Computed values

We ran r²SCAN on a neutral P antisite on the As site (P(As)) (site 2 of 3) in GaAl5P3As3 (space group P3m1, No. 156) (supercell of 48 atoms) and found that its calculated widest gap near the Fermi level is 1.599 eV and its calculated gap between filled and empty levels is 1.599 eV.